DFT results

## lanthanum tantalate (LaTaO₄) [No. 115], fixed LuTaO₄ cell
DFT-PBE results
effective mass of electrons: 0.79 m_e

## Bi2Se3 [Pnma], at 6 GPa
DFT-PBEsol results
effective mass of electrons: 0.27 m_e
lab value: Bi2Se3 (trigonal, R-3m) at ambient pressure: electron mass = 0.15 m_e (density-of-states)

## In2AlN3 [Immm]
DFT (r2SCAN) results
effective mass of electrons: 0.15 m_e

## Zn₅CaO₆ [No. 156]
DFT (r2SCAN) results
effective mass of electrons: 0.24 m_e

## WMoSe4 [Pmmn], +1% biaxial strain in the (010) plane, other dimensions held
GFN1-xTB (tight binding) results
remark: doubtful
effective mass of electrons: 0.97 m_e

## GeSi₂N₄ [No. 6], +3% axial strain in the [100] direction
GFN1-xTB (tight binding) results
effective mass of electrons: 0.85 m_e

## Sn₃SiO₈ [No. 47], +1% (010) biaxial strain
AM05 results
effective mass of electrons: 0.16 m_e

## Mo₃WS₈ [No. 44], +1% (010) biaxial strain
GFN1-xTB (tight binding) results
remark: doubtful: it relaxed to a cell whose proportions differ from the given one's by over 8%
effective mass of electrons: 0.80 m_e

## Ge₃Si₁₁ [No. 44]
DFT-PBE results
effective mass of electrons: 0.29 m_e

## NaH₂N [No. 82], P = 2 GPa
DFT-PBEsol results
effective mass of electrons: 0.45 m_e

## calcium metaniobate (CaNb₂O₆) [No. 225]
PBE+U results
effective mass of electrons: 0.38 m_e

## Al₄PAs₂Sb [No. 6]
DFT (r2SCAN) results
remark: doubtful
effective mass of electrons: 0.29 m_e

## Hf₃ZrO₈ [No. 21]
DFT-PBE results
effective mass of electrons: 0.62 m_e

## SnTiBa₄O₈ [No. 12]
DFT (LDA) results
remark: doubtful
effective mass of electrons: 2.13 m_e

## Hf2SnS3Se3, sheet
DFT-PBEsol results
effective mass of electrons: 0.37 m_e

## Zn₃MgO₄ [No. 8], +4.5% (001) biaxial strain
DFT-PBEsol results
effective mass of electrons: 0.18 m_e